Crystal	Symmetry	System	Functional	Remark	Result	expt.
Ni3Pt4	R3	-	r²SCAN	-	net magnetic moment μ 0.60 μB per atom	-
orthorhombic In₂WN₄	Pmn2₁	no spin	r²SCAN	-	calculated density 6.63 g/cm³; cohesive energy per atom 4.71 eV/atom	-
tetragonal Na₃SiB₃O₈	P4̄	-	HSE	-	calculated band-gap energy 7.60 eV	-
SrLa5Ni2N6	P4mm	-	r²SCAN	the magnetic order is undecided	max. atomic moment 0.48 μ_B; volume magnetization μ0M 0.06 T; magnitude of the spin polarization at the Fermi level 74 %; E(lowest non-FM order) − E(FM) 4 meV per magnetic atom	-
NiAs-type manganese selenide	P6₃/mmc	transition: Néel	r²SCAN fit to orders, Monte Carlo	-	Néel temperature from energy mapping 478 K	MnSe (Fm-3m): Néel temperature = 160 K
monoclinic Ag₅S₃	P2₁	-	r²SCAN+rVV10	-	calculated density 6.61 g/cm³; energy above the lowest-energy combination of other phases 22 meV atom⁻¹; cohesive energy per atom 3.22 eV/atom	-
orthorhombic VMn₂C	Pnma	-	r²SCAN	-	calculated density 7.10 g/cm³; energy above the lowest-energy combination of other phases 200 meV atom⁻¹; cohesive energy per atom 4.81 eV/atom; electronic density of states at the Fermi level N(EF) 0.45 per eV per atom	-
hexagonal MgVMo₃N₆	P6₃22	double counting: fixed, bands: r2scan, kelvin: 600	r²SCAN+DMFT at 600 K with a fixed double counting	-	magnetic-ion PDOS normalized to the total DOS at the poorer DMFT gap edge (0 when the gap is absent or determined by a wide band) 0.00 %	-
Gd4MgMnCr2O12	P-1	-	r²SCAN+U	-	elastic shear modulus 99 GPa; Young's modulus E 253 GPa	-
KW4O12	Im-3m	-	r²SCAN	-	bulk modulus B 249 GPa	-
orthorhombic magnesium cyanamide	Cmcm	-	r²SCAN+rVV10	-	ΔHf -0.70 eV/atom	MgCN2 (R-3m): formation enthalpy = -60.3 kcal/mol, or -0.654 eV/atom (298 K)
orthorhombic CaCuO₂	Cmcm	-	derived from the RPA on the spins' coupling (on r²SCAN+U's orbitals)	-	EFM − E_AFM for the lowest antiparallel configuration (RPA) 134 meV per magnetic atom	-
tetragonal niobium phosphide	I4₁md	-	the RPA on formation and cohesion (on r²SCAN's orbitals)	-	cohesive energy in the random-phase approximation 6.23 eV/atom; ΔEf^RPA -1.08 eV/atom	-
Ge3MoO9	P1	-	r²SCAN	-	net magnetic moment μ 0.00 μB per atom	-
triclinic AgTiNbO₅	P1̄	-	r²SCAN	-	net magnetic moment μ 0.00 μB per atom	-
orthorhombic CoSbO₂(PO₄)	Fddd	-	r²SCAN+U+rVV10	-	calculated band-gap energy 1.97 eV	-